[HSE] BaSrZrS4 (space group I4mm): calculated bandgap = 1.26 eV
[WC] ZnNiN (space group P4/mmm), using the MgNiN cell parameters: Fermi velocity averaged over the Fermi surface = 2.753 10⁵ m/s, maximum atom-resolved spin moment = 0.000 μB